Calculated properties

a 3-atom Cu cluster on TiN(111), with a full layer of NH in the places of the next N, lowest form found, unreacted with the surface / RPBE (remark: the same calculation in r2SCAN+rVV10 missed its lab check; an idealized termination) / average adatom–adatom binding energy per atom of the cluster, isolated-adatom reference (positive = attractive) 0.56 eV / detachment energy of one atom to an isolated adatom 0.97 eV / per-atom energy with the bulk metal as zero 1.46 eV / per-atom atomization energy of the supported cluster, to free atoms and the bare surface 1.58 eV
a 4-atom Sn cluster on bare Si(100), with buckled dimers (p(2×2)), lowest form found, unreacted with the surface / r2SCAN+rVV10 (remark: this method missed its lab check; may include a change of the surface itself; the flat form isn't level) / average adatom–adatom binding energy per atom of the cluster, isolated-adatom reference (positive = attractive) 0.29 eV / detachment energy of one atom to an isolated adatom 0.09 eV
Co2 adsorbed on CH<sub>3</sub>-terminated α-cristobalite SiO<sub>2</sub>(101) (4.9 Si-CH<sub>3</sub>/nm²), putative global minimum, unreacted with the surface / HSE06+D3(BJ)//r2SCAN+rVV10 (remark: the same calculation in r2SCAN+rVV10 missed its lab check; rests on an intact structure that is metastable against reacting with the surface; the program warned about an electronic state) / average adatom–adatom binding energy per atom of the cluster, isolated-adatom reference (positive = attractive) 0.77 eV / detachment energy of one atom to an isolated adatom 1.53 eV